Computed values

According to r²SCAN+rVV10, an F atom (in C4F6; bonded to C; F-C 1.31 Å; one of 3 alike) of reacted hexafluorobutadiene (turned into C5H3F6 (with CH3 from the slab, on Si)) on trimethylsilylated α-cristobalite SiO2(101) (2.4 OSiMe3/nm², 2.4 OH/nm²) (adsorbed at a surface density of 0.61 × 10¹⁴ per cm²) (remark: one of several forms of this termination; other products may be lower) has a height h above the top non-H atom of the adsorbate-free slab of -0.6 Å.